{"formula": "GaAlB₂N₄", "sg": "P-6m2, no. 187", "case": "under 4 GPa pressure", "xc": "PBE+D3(BJ)", "hole effective mass (harmonic mean over directions) [m0]": 0.561}
{"formula": "rutile SnO2", "sg": "P42/mnm", "case": "+1.5% biaxial strain in the (001) plane, other dimensions held", "xc": "LDA", "hole effective mass (harmonic mean over directions) [m0]": 1.449, "ΔE vs. the undeformed cell [meV/atom]": 6.335, "mean in-plane stress (negative in compression) [GPa]": 5.322}
{"formula": "lutetium orthotantalate (LuTaO₄)", "sg": "P-4m2, no. 115", "case": "under 4.5 GPa pressure", "xc": "revPBE", "computed minimum direct energy gap [eV]": 2.623}
{"formula": "Fe₂PtPd", "sg": "P4/mmm, no. 123", "xc": "WC", "remark": "doubtful: it includes the strain energy of another functional's geometry", "total energy with respect to the Pmmm-ordered phase [meV/atom]": -1.874}
{"formula": "TiGe3O8", "sg": "C2/m", "case": "-1% biaxial strain in the (010) plane", "xc": "r2SCAN", "hole effective mass (harmonic mean over directions) [m0]": 1.404, "ΔE vs. the undeformed cell [meV/atom]": 2.826, "mean in-plane stress (negative in compression) [GPa]": -4.293}
{"formula": "Zr₂Ge₂SeS", "sg": "P4mm, no. 99", "xc": "rSCAN", "remark": "doubtful", "electronic density of states near the Fermi level (within about 0.2 eV) [states/eV per atom]": 0.124}
{"formula": "CsCl-type CoTi", "xc": "LDA", "remark": "doubtful", "cell volume per atom [Å³/atom]": 12.2}
{"formula": "CuCrOS", "sg": "Pm, no. 6", "xc": "PBEsol", "d_min(S–first shell) [Å]": 2.275, "largest S–ligand distance in the first coordination shell [Å]": 2.671}
{"formula": "RhCuAl4", "sg": "Cmmm", "case": "at 5 GPa", "xc": "r2SCAN", "cell volume per atom [Å³/atom]": 15.7}
{"formula": "SnSiO₄", "sg": "C2, no. 5", "case": "under 4 GPa pressure", "xc": "optB88-vdW", "remark": "doubtful", "hole effective mass (harmonic mean over directions) [m0]": 3.408}
{"formula": "NiAs-type PtSn", "sg": "P6₃/mmc, no. 194", "case": "under uniaxial strain of -2% in the [11-20] direction", "xc": "optB88-vdW", "computed energy band gap [eV]": 0.00, "observed": "unstrained PtSn (B8_1, P63/mmc): band gap = 0 eV (a metal, no gap)"}
{"formula": "InGa₂P₃", "sg": "I-4m2, no. 119", "case": "under uniaxial strain of -3.6% in the [100] direction", "xc": "GFN1-xTB (tight binding)", "cell volume per atom [Å³/atom]": 23.0}
{"formula": "bismuth triselenide (Bi₂Se₃)", "sg": "Pnma, no. 62", "xc": "rev-vdW-DF2", "remark": "doubtful", "hole effective mass (harmonic mean over directions) [m0]": 0.321, "observed": "Bi2Se3 (R-3m): hole mass = 0.12 m_e"}
{"formula": "MgNbC₂", "sg": "P4/mmm, no. 123", "xc": "PBE", "formation energy [eV atom⁻¹]": 0.21}
{"formula": "Zn₆SeTe₅", "sg": "P-3m1, no. 164", "xc": "HSE06", "computed energy band gap [eV]": 0.00}
{"formula": "CuMn₂BiSe₄", "sg": "Cm, no. 8", "xc": "PBEsol", "d_min(Cu–first shell) [Å]": 2.390, "largest Cu–ligand distance in the first coordination shell [Å]": 2.430}